Compound & System & Theory & Remark & Result \\
\hline
bond scission in adsorbed HN(CH$_3$)$_2$ yielding N(CH$_3$)$_2$* + H* on the Ni/Si termination of NiSi(010) (Miller indices for b < a < c) & - & r2SCAN+rVV10//rev-vdW-DF2 & the same calculation in rev-vdW-DF2 missed its lab check & intrinsic activation energy of the surface step, from the adsorbed reactant 0.60 eV; E$_{TS}$ − E(gas-phase reactant) -1.08 eV \\
Al(CH$_3$)$_2$Cl* → Al(CH$_3$)$_2$* + Cl* on F-precovered, Al-terminated Al$_3$Ti(110) (15.0 F/nm²) & 1.4 nm² cell & r2SCAN+rVV10//rev-vdW-DF2 & the same calculation in rev-vdW-DF2 missed its lab check on clean surfaces' barriers; the surface itself rearranges; the layer rearranges into a higher form than its reference, and a lower one may exist; the layer has a lower arrangement that the search missed; may include a further rebuilding of the surface; only an estimate, as no saddle converged & intrinsic activation energy of the surface step, from the adsorbed reactant 0.00 eV \\
bond-breaking step CH$_3$CH(CH$_3$)OH* → CH$_3$CH(CH$_2$)OH* + hydrogen adatom on molybdenum (110) with a preadsorbed CO density of 10.7 nm⁻² & 1.12 nm² cell & RPBE//rev-vdW-DF2 & the reactant is unbound in this method, so this means little & intrinsic activation energy of the surface step, from the adsorbed reactant 2.98 eV \\
bond-breaking step HCHO* → CH$_2$* + oxygen adatom on ruthenium (0001) with a preadsorbed CO density of 9.8 nm⁻² & 1.02 nm² cell & rev-vdW-DF2 & this method missed its lab check on clean surfaces' barriers & intrinsic activation energy of the surface step, from the adsorbed reactant 1.03 eV; activation energy of the reverse reaction from the separately adsorbed products 1.81 eV; E$_{TS}$(covered) − E$_{TS}$(clean), both relative to the gas phase 0.46 eV \\
reaction AlH2(Cp)* → AlH(Cp)* + H* on Al-terminated Ni2Al3(10-11) & - & r2SCAN+rVV10//rev-vdW-DF2 & the same calculation in rev-vdW-DF2 missed its lab check; an adsorbate's ring lies on the surface, and has nearly left its metal & intrinsic activation energy of the surface step, from the adsorbed reactant 0.71 eV \\
the reaction Co(acac)3* → Co(acac)2* + acac* on Si-terminated CoSi2(111) precovered with 5.4 Cl per nm² & 1.49 nm² cell, acac: acetylacetonate & rev-vdW-DF2 & this method missed its lab check on clean surfaces' barriers; the barrier may be far too high, as the path may not begin at the reactant's lowest pose; a lower path may have been missed; DFT didn't follow the whole path & intrinsic activation energy of the surface step, from the adsorbed reactant 0.85 eV; E$_{TS}$ − E(gas-phase reactant) -0.21 eV \\
reaction Ni(CH2CHCH)* → Ni* + CH2CHCH* on Ni-terminated δ-Ni2Si(100) (axes b < a < c) precovered with 8.6 SiCl per nm² & 1.05 nm² cell & r2SCAN+rVV10//rev-vdW-DF2 & the same calculation in rev-vdW-DF2 missed its lab check on clean surfaces' barriers; the layer rearranges into a higher form than its reference, and a lower one may exist; the layer has a lower arrangement that the search missed; the barrier may be far too high, as the path may not begin at the reactant's lowest pose; the saddle has no imaginary mode on a rigid slab & intrinsic activation energy of the surface step, from the adsorbed reactant 2.09 eV \\
Ni(CH$_2$CHCH$_2$)$_2$* → Ni(CH$_2$CHCH$_2$)* + CH$_2$CHCH$_2$* on H-precovered (10.7 nm⁻²) Al/Ni-terminated NiAl(110) & 0.94 nm² cell & r2SCAN+rVV10//rev-vdW-DF2 & the same calculation in rev-vdW-DF2 missed its lab check on clean surfaces' barriers; the layer rearranges into a higher form than its reference, and a lower one may exist & intrinsic activation energy of the surface step, from the adsorbed reactant 0.08 eV; E$_{TS}$ − E(gas-phase reactant) -0.70 eV; E$_{TS}$(covered) − E$_{TS}$(clean), both relative to the gas phase 0.17 eV \\